DFT results

Within rev-vdW-DF2, Pd_Ti in C49-TiSi2(021) (Si termination, site depth 4.2 Å) (axes labelled so that a < c < b) (remark: the real surface would probably be partly covered by its own adatoms) is found to have a perpendicular height of palladium measured from the outermost atoms of the clean surface of -4.50 Å, an off-site displacement of Pd of 0.34 Å, a nearest-neighbor Pd–Si distance of 2.45 Å, a partial charge on Pd from Bader analysis of -0.65 e and a Δr_max (host atoms) of 0.13 Å. palladium replacing one tantalum atom 3.3 Å below the nitrogen-terminated (10-11) face of ε-phase TaN was studied in rev-vdW-DF2, where its perpendicular height of palladium measured from the outermost atoms of the clean surface equals -3.05 Å, its off-site displacement of Pd equals 0.35 Å, its nearest-neighbor Pd–N distance equals 2.13 Å, its nearest-neighbor Pd–Ta distance equals 2.66 Å, its partial charge on Pd from Bader analysis equals -0.06 e and its Δr_max (host atoms) equals 0.16 Å. Within rev-vdW-DF2, Pd in place of one Si atom 4.5 Å below the Si-terminated IrSi(011) surface (axes b < a < c) (remark: a whole plane shifted sideways, so it may depend on the slab's size) is found to have a perpendicular height of palladium measured from the outermost atoms of the clean surface of -4.47 Å, an off-site displacement of Pd of 0.58 Å, a nearest-neighbor Pd–Ir distance of 2.55 Å, a nearest-neighbor Pd–Si distance of 2.73 Å, a partial charge on Pd from Bader analysis of -0.08 e and a Δr_max (host atoms) of 0.70 Å. Pd_Ta in TaSi2(10-12) (Si-terminated, site depth 3.3 Å) was studied in rev-vdW-DF2, where its perpendicular height of palladium measured from the outermost atoms of the clean surface equals -3.48 Å, its off-site displacement of Pd equals 0.19 Å, its nearest-neighbor Pd–Si distance equals 2.50 Å, its partial charge on Pd from Bader analysis equals -0.63 e and its Δr_max (host atoms) equals 0.26 Å. TiN(100) with one Ti at 2.2 Å depth replaced by Pd was studied in rev-vdW-DF2 (remark: run without spin, though it may be magnetic), where its perpendicular height of palladium measured from the outermost atoms of the clean surface equals -1.58 Å, its off-site displacement of Pd equals 0.62 Å, its nearest-neighbor Pd–N distance equals 2.06 Å, its nearest-neighbor Pd–Ti distance equals 2.59 Å, its partial charge on Pd from Bader analysis equals 0.17 e and its Δr_max (host atoms) equals 0.48 Å. Ti(0001) with one top-layer Ti atom replaced by Pd was studied in rev-vdW-DF2 (remark: magnetic, but relaxed without spin), where its perpendicular height of palladium measured from the outermost atoms of the clean surface equals -0.04 Å, its off-site displacement of Pd equals 0.05 Å, its nearest-neighbor Pd–Ti distance equals 2.72 Å, its partial charge on Pd from Bader analysis equals -1.58 e and its Δr_max (host atoms) equals 0.10 Å.